Computed values

| compound | symmetry | system | functional | remark | result | experimental value |
|---|---|---|---|---|---|---|
| BaFeSi₃ | - | (100) surface slab, film thickness ~8 Å, plane indexed on the ordered lattice, Ni replacing the outermost Fe atoms | DFT (r2SCAN) | - | density of states within about 0.2 eV of the Fermi energy 0.602 states/eV per atom | - |
| Ni₈Te | I4/mmm | - | SevenNet-0 (machine-learned potential) | - | lowest zone-center optical phonon frequency (negative if imaginary) 56.01 cm⁻¹ | - |
| Au₃Sb₂ | P-3m1 | - | PBEsol+D3(BJ) | - | density of states within about 0.2 eV of the Fermi energy 0.398 states/eV per atom | - |
| BaSr₂CaSb₂O | I4mm | - | hybrid DFT (HSE06) | - | elastic modulus C44 21.24 GPa; BaSr₃Sb₂O–BaCa₃Sb₂O mixing energy (I4mm endmembers as reference) 45.50 meV/atom; Poisson's ratio ν_H in the Hill approximation 0.229; longitudinal sound velocity v_l (polycrystalline) 3.828 km s⁻¹; transverse elastic wave velocity in the polycrystal 2.271 km s⁻¹; Debye characteristic temperature from elastic data 237.7 K | - |
| YScCu | I4mm | neutral Y-on-Sc antisite defect, 27-atom supercell | N12 | - | density of states within about 0.4 eV of the Fermi energy 1.198 states/eV per atom | - |
| yttrium fluoroselenide (YSeF) | P6₃/mmc | (10-10) facet, t_film = 7.0 Å | hybrid DFT (HSE06) | - | E_surf 0.73 J/m² | - |
| Nb₂Au₁₂ZnNi | I4/mmm | - | PET-OMat-S (machine-learned potential) | - | bulk modulus 141 GPa | - |
| (11-20)-oriented Mg₂HgZnTe₄ surface | P3m1 | t_film = 6.7 Å | hybrid DFT (HSE06) | - | IP 5.97 eV | - |
| TaW3Mo2N6 | Cm | - | DFT (r2SCAN) | - | a-axis lattice constant 12.53 angstrom; unit cell dimension b 2.874 angstrom; unit-cell edge length c 7.578 angstrom | - |
| Pt₂SSe₃ | - | neutral Pt vacancy (next to 2 S and 4 Se) in a sheet, 24-atom supercell, referenced to the pure elements | hybrid DFT (HSE06) | - | formation energy E_f 4.11 eV | - |
| Lu₂PbCl₂ | R-3m | - | vdW-DF-cx | doubtful: it includes the strain energy of another functional's geometry | ΔH_f -1.42 eV per atom | - |
| Ni4PdSn | P-1 | - | DFT (PBEsol) | - | average volume per atom 12.5 A^3/atom | - |
| ScInSb6Se8Te4 | - | sheet | DFT (r2SCAN) | - | mixing enthalpy ΔH_mix with respect to ScSb₃Se₄Te₂ and InSb₃Se₄Te₂ in the same 2D structure 2.511 meV/atom | - |
| (10-10)-oriented Ni₂AuIn surface | P6mm | t_film = 14.6 Å | hybrid DFT (HSE06) | - | density of states within about 0.2 eV of the Fermi energy 0.351 states/eV per atom | - |
| As | C2/m | - | DFT (PBEsol) | - | unit-cell edge length c 2.698 angstrom; volumetric mass density 6.369 g/cc; average nearest-neighbour interatomic distance 2.691 angstrom; average bond length from As to its 6 closest atoms 2.693 angstrom | As (gray, R-3m): density 5.78 g/cm³ (298 K) |
| W₃MoSi₈ | P4/mmm | neutral Mo-on-W antisite defect (site 2 of 2), 48-atom supercell | DFT (PBEsol) | - | density of states within about 0.4 eV of the Fermi energy 0.129 states/eV per atom | - |